At the DFT-LDA level, La4SnSe2S (I4/mmm) (remark: doubtful: it includes the strain energy of another functional's geometry) shows a mixing energy relative to La4SnSe3 and La4SnS3 in the I4/mmm structure of -0.282 meV/atom.